Computed values

1. orthorhombic Ga2AlPAs2 (space group Imm2, No. 44), -2% biaxial strain parallel to (010): SevenNet-0 (machine-learned potential) average volume per atom 22 Å3/atom
2. monoclinic KBrCl6 (space group C2/m, No. 12): revPBE0 calculated energy gap 4.1 eV
3. tetragonal Ti3MoRu2 (space group P4/mmm, No. 123): SevenNet-0 (machine-learned potential) min. optical phonon freq. at Γ (imag. as negative) 70.72 cm^-1
4. cubic RbTlRuF6 (space group F-43m, No. 216), using the KTlRuF6 cell parameters: PBEsol+DMFT calculated energy gap 1.6 eV